Calculations on CsCdAs₃O₆ [R3] with GGA-PBEsol yield a me* of 0.89 mₑ.
With TASK, we obtain for HCl [Pnma] (at 1.5 GPa) a calculated band-gap energy of 7.1 eV.